Computed values

At the DFT (LDA) level, BaZrO₃ (perovskite, 8 f.u.) with In-for-Zr substitution (×2) and O vacancy (×1) (lowest-energy arrangement found, fully relaxed cell, space group Pmm2, pseudocubic a ≤ b ≤ c, monodomain at 0 K, strain held fixed) (remark: not checked against measurements; the cell is polar, so this may be a frozen ferroelectric's response) shows a permittivity between fields of ±1 MV/cm (along b) of 41.4, a polarization induced by 1 MV/cm (along b) of 3.58 μC/cm² and an energy density stored at 1 MV/cm (along b) of 1.79 J/cm³.
At the DFT (LDA) level, a coherent, periodic (111) multilayer of perovskite-phase SrZrO₃ and BaZrO₃ (superlattice of 3 and 1 alternating cation planes, stress-free, P21, pseudocubic a ≤ b ≤ c, clamped single domain at 0 K) (remark: not checked against measurements; the cell is polar, so this may be a frozen ferroelectric's response) shows a permittivity between fields of ±1 MV/cm (normal to the layers) of 37.1, a polarization induced by 1 MV/cm (normal to the layers) of 3.20 μC/cm² and an energy density stored at 1 MV/cm (normal to the layers) of 1.59 J/cm³.
According to DFT-PBEsol, a TiO₂/SnO₂ superlattice (anatase structure, (100) orientation) (2 and 2 cation planes in turn, stress-free, space group Pmna, the ideal anatase cell's axes, single domain at 0 K and fixed strain) (remark: the same calculation in r2SCAN+rVV10 missed its lab check) has a permittivity between fields of ±1 MV/cm (normal to the layers) of 18.9, a polarization induced by 1 MV/cm (normal to the layers) of 1.59 μC/cm² and an energy density stored at 1 MV/cm (normal to the layers) of 0.79 J/cm³.
At the DFT-PBEsol level, the RP-type layered perovskite Ca₄Ti₃O₁₀ ((001) epilayer, in-plane strain 0%, space group P21/c, Ruddlesden-Popper prototype axes a ≤ b, monodomain, strain clamped, T = 0 K) (remark: the same calculation in r2SCAN+rVV10 missed its lab check; the Ruddlesden-Popper cell can't hold tilts that may lower it) shows a permittivity between fields of ±1 MV/cm (normal to the film) of 35.2, a polarization induced by 1 MV/cm (normal to the film) of 3.03 μC/cm² and an energy density stored at 1 MV/cm (normal to the film) of 1.51 J/cm³.
According to DFT-PBEsol, perovskite BaZrO3 with 1 Bi for Ba and 1 Li for Ba in 8 formula units (lowest arrangement found, stress-free, space group P4mm, pseudocubic axes a ≤ b ≤ c, single domain at 0 K and fixed strain) (remark: not checked against measurements; the cell is polar, so this may be a frozen ferroelectric's response) has a permittivity between fields of ±1 MV/cm (along b) of 40.1, a polarization induced by 1 MV/cm (along b) of 3.46 μC/cm² and an energy density stored at 1 MV/cm (along b) of 1.74 J/cm³.
According to DFT-PBEsol, Zn/Ta-substituted SrZrO₃ in the perovskite structure (1 Zr-site Zn and 2 Zr-site Ta per 8 f.u.) (lowest-energy arrangement found, stress-free relaxation, SG P1̄, pseudocubic axes chosen so a ≤ b ≤ c, single domain at 0 K with strain fixed) (remark: not checked against measurements) has a permittivity between fields of ±1 MV/cm (along b) of 43.9, a polarization induced by 1 MV/cm (along b) of 3.80 μC/cm² and an energy density stored at 1 MV/cm (along b) of 1.89 J/cm³.
At the r²SCAN+rVV10 with PBEsol's Born charges and ε∞ level, bismuth- and fluorine-doped TiO₂ anatase (1 Bi in place of titanium and 1 F in place of oxygen in 16 formula units) (most stable configuration found, cell and ions fully relaxed, P1 symmetry, ideal anatase axes (a ≤ b), single-domain response at fixed strain, T = 0 K) (remark: this method missed its lab check; functionals give different space groups; seems to include a switch that may be irreversible; the cell is polar, so this may be a frozen ferroelectric's response) shows a permittivity between fields of ±1 MV/cm (along b) of 92.8, a polarization induced by 1 MV/cm (along b, in the stiffer sense) of 5.44 μC/cm², an energy density stored at 1 MV/cm (along b, in the stiffer sense) of 2.69 J/cm³, a polarization induced by 1 MV/cm (along b, in the softer sense) of 10.82 μC/cm² and an energy density stored at 1 MV/cm (along b, in the softer sense) of 3.24 J/cm³.
According to r²SCAN+rVV10 with PBEsol's Born charges and ε∞, (Sc, F) co-substituted perovskite BaZrO₃ (1 Sc on Zr sites and 1 F on O sites per 8 formula units) (lowest-energy configuration found, zero stress, space group Pm, pseudocubic axes a ≤ b ≤ c, single-domain response at 0 K and constant strain) (remark: not checked against measurements; the cell is polar, so this may be a frozen ferroelectric's response; its symmetry isn't settled) has a permittivity between fields of ±1 MV/cm (along c) of 44.9, a polarization induced by 1 MV/cm (along c, in the stiffer sense) of 3.88 μC/cm², an energy density stored at 1 MV/cm (along c, in the stiffer sense) of 1.92 J/cm³, a polarization induced by 1 MV/cm (along c, in the softer sense) of 3.90 μC/cm² and an energy density stored at 1 MV/cm (along c, in the softer sense) of 1.94 J/cm³.
At the r²SCAN+rVV10 with PBEsol's Born charges and ε∞ level, a coherent, periodic (111) multilayer of perovskite-phase BaTiO₃ and BaZrO₃ (3 and 1 cation planes in turn, stress-free, space group Cm, pseudocubic axes a ≤ b ≤ c, single domain at 0 K and fixed strain) (remark: this method missed its lab check; functionals give different space groups; seems to include a switch that may be irreversible; the cell is polar, so this may be a frozen ferroelectric's response) shows a permittivity between fields of ±1 MV/cm (normal to the layers) of 148, a polarization induced by 1 MV/cm (normal to the layers, in the stiffer sense) of 7.35 μC/cm², an energy density stored at 1 MV/cm (normal to the layers, in the stiffer sense) of 3.62 J/cm³, a polarization induced by 1 MV/cm (normal to the layers, in the softer sense) of 18.71 μC/cm² and an energy density stored at 1 MV/cm (normal to the layers, in the softer sense) of 5.32 J/cm³.
At the DFT-PBEsol level, a coherent, periodic (111) multilayer of perovskite-phase BaTiO₃ and BaZrO₃ (superlattice of 2 and 2 alternating cation planes, stress-free, P1, pseudocubic a ≤ b ≤ c, clamped single domain at 0 K) (remark: the same calculation in r2SCAN+rVV10 missed its lab check; functionals disagree on whether it's polar; the cell is polar, so this may be a frozen ferroelectric's response) shows a permittivity between fields of ±1 MV/cm (normal to the layers) of 131, a polarization induced by 1 MV/cm (normal to the layers, in the stiffer sense) of 10.97 μC/cm², an energy density stored at 1 MV/cm (normal to the layers, in the stiffer sense) of 5.38 J/cm³, a polarization induced by 1 MV/cm (normal to the layers, in the softer sense) of 12.04 μC/cm² and an energy density stored at 1 MV/cm (normal to the layers, in the softer sense) of 5.71 J/cm³.
At the r²SCAN+rVV10 with PBEsol's Born charges and ε∞ level, In/Ta-substituted SrHfO₃ in the perovskite structure (1 Hf-site In and 1 Hf-site Ta per 8 f.u.) (lowest-energy arrangement found, stress-free relaxation, SG P1̄, pseudocubic axes chosen so a ≤ b ≤ c, single domain at 0 K with strain fixed) (remark: not checked against measurements) shows a permittivity between fields of ±1 MV/cm (along a) of 30.4, a polarization induced by 1 MV/cm (along a) of 2.60 μC/cm² and an energy density stored at 1 MV/cm (along a) of 1.30 J/cm³.
At the r²SCAN+rVV10 with PBEsol's Born charges and ε∞ level, perovskite SrZrO3 with 1 C for Zr in 8 formula units (stress-free, space group P1, pseudocubic axes a ≤ b ≤ c, single domain at 0 K and fixed strain) (remark: not checked against measurements) shows a permittivity between fields of ±1 MV/cm (along c) of 27.9, a polarization induced by 1 MV/cm (along c, in the stiffer sense) of 2.35 μC/cm², an energy density stored at 1 MV/cm (along c, in the stiffer sense) of 1.17 J/cm³, a polarization induced by 1 MV/cm (along c, in the softer sense) of 2.42 μC/cm² and an energy density stored at 1 MV/cm (along c, in the softer sense) of 1.21 J/cm³.
According to DFT (LDA), perovskite SrTiO₃ with 2 Sr replaced by Pb in a supercell of 8 formula units (single special quasi-random cell, stress-free bulk, Pm, pseudocubic a ≤ b ≤ c, single domain, 0 K, fixed strain) (remark: the same calculation in r2SCAN+rVV10 missed its lab check; the cell is polar, so this may be a frozen ferroelectric's response; omits the quantum motion that keeps real SrTiO3 non-polar) has a permittivity between fields of ±1 MV/cm (along a) of 255, a polarization induced by 1 MV/cm (along a) of 22.45 μC/cm² and an energy density stored at 1 MV/cm (along a) of 7.05 J/cm³.
At the DFT (LDA) level, Y/Ta-substituted BaZrO₃ in the perovskite structure (1 Zr-site Y and 1 Zr-site Ta per 8 f.u.) (lowest-energy arrangement found, stress-free relaxation, SG P4/m, pseudocubic axes chosen so a ≤ b ≤ c, single domain at 0 K with strain fixed) (remark: not checked against measurements) shows a permittivity between fields of ±1 MV/cm (along b) of 58.1, a polarization induced by 1 MV/cm (along b) of 5.05 μC/cm² and an energy density stored at 1 MV/cm (along b) of 2.50 J/cm³.
At the r²SCAN+rVV10 with PBEsol's Born charges and ε∞ level, perovskite KTaO₃ with 4 Ta replaced by Nb in a supercell of 8 formula units (one quasirandom cell, stress-free, Cc space group, pseudocubic axes ordered a ≤ b ≤ c, monodomain, 0 K, strain fixed) (remark: this method missed its lab check; seems to include a switch that may be irreversible; the cell is polar, so this may be a frozen ferroelectric's response; the soft mode is very sensitive to the pseudopotentials) shows a permittivity between fields of ±1 MV/cm (along a) of 229, a polarization induced by 1 MV/cm (along a, in the stiffer sense) of 6.28 μC/cm², an energy density stored at 1 MV/cm (along a, in the stiffer sense) of 2.78 J/cm³, a polarization induced by 1 MV/cm (along a, in the softer sense) of 34.07 μC/cm² and an energy density stored at 1 MV/cm (along a, in the softer sense) of 3.03 J/cm³.